DFT results

According to r²SCAN+rVV10, PtAs2(100) (Pa-3) on a MoO3(100) (Pnma) substrate has a separation work of 0.38 J/m², a minimum atom–atom distance between film and substrate of 1.78 Å and an interface dipole barrier of -1.60 eV. At the r²SCAN+rVV10 level, Au(111) deposited on Mo-terminated Mo3Si(001) (A15 structure) shows an ideal work of separation (W_sep) of 2.70 J/m², a metal–substrate work of adhesion Wa (not exceeding 2σ_metal) of 2.45 J/m², a Young's contact angle of 0 deg and a metal–substrate distance of 1.90 Å. At the r²SCAN+rVV10 level, Sr2NI(0001) (R-3m) on a LaNbO4(22-1) (C2/c) substrate shows a separation work of 0.31 J/m², a minimum atom–atom distance between film and substrate of 3.35 Å and an interface dipole barrier of -0.53 eV. At the r²SCAN+rVV10 level, Al(111) (Fm-3m) on a NbB(111) (Cmcm) substrate shows a separation work of 3.28 J/m², a minimum atom–atom distance between film and substrate of 2.20 Å and a Φ(Al) − Φ(NbB) of -0.09 eV. According to r²SCAN+rVV10, ZnS(110) (F-43m) on a CaNb2O6(010) (Pbcn) substrate has a separation work of 0.67 J/m², a minimum atom–atom distance between film and substrate of 2.01 Å and an interface dipole barrier of 0.49 eV. According to r²SCAN+rVV10, Pb(001) deposited on BAs(110) (zinc blende structure) (remark: this method failed its lab check) has an ideal work of separation (W_sep) of 0.86 J/m², a metal–substrate work of adhesion Wa (not exceeding 2σ_metal) of 0.86 J/m² and a Young's contact angle of 32 deg. According to r²SCAN+rVV10, Ia-3 Lu2O3(110) on Ia-3 Gd2O3(110) has a separation work of 3.13 J/m², a minimum atom–atom distance between film and substrate of 2.17 Å and an interface dipole barrier of 0.59 eV. According to r²SCAN+rVV10, two-layer ZrNbS4 (remark: this method failed a lab check: work of separation) has an interfacial work of separation of 0.322 J/m².